DFT results

We ran r²SCAN on the O interstitial at the SiO$_2$/Si$_{0.5}$Ge$_{0.5}$(001) interface (Si$_{0.5}$Ge$_{0.5}$ strained to Si) (site in a-SiO$_2$ at 2.4 Å from interface no. 1, coordinated by 2 Si in the 0 state and by 2 Si in the -2 state) (remark: one site in one model; one charge is only metastable; includes a wider rearrangement of the stack; the defect moves or rebonds away from this site; not converged with the cell's size; its depth differs with its charge; the same calculation in HSE06 missed its lab check) and found that its (0/-2) charge transition level above the VBM of Si$_{0.5}$Ge$_{0.5}$ is -1.07 eV and its (-1/-2) charge transition level above the VBM of Si$_{0.5}$Ge$_{0.5}$ is -1.64 eV.